RhAu (I41/amd)
functional: WC
net magnetization: 0.45 Bohr magnetons per atom